First-principles data

hybrid DFT (HSE06) run on K2NaTa3O9 (space group P-3m1) finished: computed band gap = 3.63 eV
DFT (r2SCAN) run on CoCuAl (space group I4mm), -3.6% strain applied along the [110] axis finished: computed band gap = 0.00 eV
r2SCANh+SOC run on CdHg2Be2O5 (space group R3m) finished: computed band gap = 0.84 eV
hybrid DFT (HSE06) run on Hf2PdTe3Se3 (space group R3) finished: computed band gap = 0.53 eV
HSEsol run on W2Cr3Si (space group Amm2) finished: computed band gap = 0.00 eV
hybrid DFT (HSE06) run on MoZn2Ga (space group P4/mmm) finished: computed band gap = 0.00 eV
WC run on Zr2Se (space group P-3m1), using the Zr2S cell parameters finished: computed band gap = 0.00 eV
r2SCAN+D4 run on In3GaAlN5 (space group R3m), (10-10) plane strained biaxially by +3%, remaining dimensions unchanged finished: computed band gap = 0.26 eV
hybrid DFT (HSE06) run on Rb2I2Br3Cl (space group R3m) finished: computed band gap = 2.79 eV
rVV10 run on boron nitride (BN) (space group Fmm2), [100]–[010] shear strain: +1.5% finished: computed band gap = 3.41 eV; vs expt.: unstrained BN (h-BN, P63/mmc): band gap 5.97 eV (approximate)
hybrid DFT (HSE06) run on Rb2KTlI4 (space group P2/m), +2.4% strain applied along the [100] axis finished: computed band gap = 4.29 eV
revTPSS run on La2W4SiGe3C2 (space group I4mm), -1.6% strain applied along the [110] axis finished: computed band gap = 0.00 eV